## Sn₂Cd₂Sr in #11
PET-OMat-S (machine-learned potential) results
lowest zone-center optical phonon frequency (negative if imaginary): 21.80 cm⁻¹

## Cu₅Ag₆Co in #71
EAM (force field) results
lowest zone-center optical phonon frequency (negative if imaginary): 67.22 cm⁻¹

## Zn₂BeMgTe₄ in #156
PET-MAD-S 1.6 (machine-learned potential) results
lowest zone-center optical phonon frequency (negative if imaginary): 34.00 cm⁻¹

## Al₂AsSb in #160
LDA results
lowest zone-center optical phonon frequency (negative if imaginary): 45.44 cm⁻¹